rhombohedral yttrium oxyfluoride in #166, Li at an interstitial site (Li_i)
functional: DD-RSH-CAM
remark: this charge state isn't settled
distance from the Li atom to its nearest neighbour, F (charge -1): 1.99 Å